Calculated properties

When graţianite (MnBi₂S₄) (spins ferromagnetic) is calculated with GW (G0W0 from r2SCAN), the calculated E_gap is 1.59 eV.
We ran rev-vdW-DF2 on trigonal AgGaP₂Se₆ (P-31c) (+1% biaxial strain in the (0001) plane) and found that its calculated E_gap is 0.28 eV. Experimentally, unstrained AgGaP2Se6 (β, trigonal) has a band gap of 1.91 eV.
We ran r2SCAN+rVV10 on trigonal VHf₃S₄Te₄ (P3m1) (+1.2% shear strain between [11-20] and [0001]) and found that its calculated E_gap is 0.00 eV.
We ran HSE06 hybrid DFT on rhombohedral Sc₂MoS (R-3m) and found that its calculated E_gap is 0.00 eV.
When orthorhombic MgZnSe₂ (Fdd2) is calculated with CAM-B3LYP, the calculated E_gap is 5.65 eV.
When monoclinic Ca₂W₂N₅ (C2/m) (on the lattice of Sr2W2N5) is calculated with r2SCAN meta-GGA, the calculated E_gap is 0.00 eV.
When orthorhombic AgCuHgGeSe₄ (Ama2) (+2.4% uniaxial strain along [100], other dimensions held) is calculated with HSE06 hybrid DFT, the calculated E_gap is 0.00 eV.
When orthorhombic Mg₂Zn₅O₇ (Imm2) (Imm2 order with 29% unlike pairs) is calculated with HSE06 hybrid DFT, the calculated E_gap is 2.81 eV.
We ran evGW0@r2SCAN on monoclinic La₂ScInO₆ (C2/m) and found that its calculated E_gap is 6.23 eV.
We ran DFT-LDA on cubic MnRuRhGe (F-43m) (-2% biaxial strain in the (001) plane) and found that its calculated E_gap is 0.00 eV.
We ran PBEsol+DMFT on orthorhombic RuCo₂GeSi₂ (Amm2) (+2% uniaxial strain along [001], other dimensions held) and found that its calculated E_gap is 0.00 eV.
When C7H10O5 (P21) (at 1.5 GPa) is calculated with DD-r2SCANH, the calculated E_gap is 8.85 eV.
When LiHg2GaTe4 (I-42m) is calculated with DFT (PBEsol), the calculated E_gap is 0.49 eV.
When trigonal TaNbInB (P-3m1) (on the lattice of TaNbInC) is calculated with r2SCAN meta-GGA, the calculated E_gap is 0.00 eV.
When cubic Ni₂CuSn (Fm-3m) (+3% uniaxial strain along [110], other dimensions held) is calculated with r2SCAN meta-GGA, the calculated E_gap is 0.00 eV.
We ran HSE06 hybrid DFT on cubic PuRh₃ (Pm-3m) (+3.6% biaxial strain in the (111) plane, other dimensions held) and found that its calculated E_gap is 0.00 eV. Experimentally, unstrained PuRh3 (AuCu3 type, Pm-3m) has a band gap of 0 eV (metallic, no gap).